formula, theory, result
oxidative addition IrH(PF3)3(g) + SiH2Cl2(g) → IrH(SiH2Cl)Cl(PF3)3(g), ωB97X-D3(BJ), Hirshfeld charge q_Ir in reactant 1 -0.23 e; R_Si–Cl (reacting bond in reactant 2) 2.04 Å; BO_Mayer(Si–Cl) of the reacting bond in reactant 2 1.18; Si Hirshfeld charge (reactant 2) 0.35 e
oxidative addition IrCl3(g) + CH3CH2I(g) → Ir(C2H5)Cl3I(g), ωB97X-D3(BJ), Hirshfeld charge q_Ir in reactant 1 0.28 e; R_C–I (reacting bond in reactant 2) 2.13 Å; BO_Mayer(C–I) of the reacting bond in reactant 2 1.03; q_Hirshfeld(C) at the reaction site in reactant 2 -0.08 e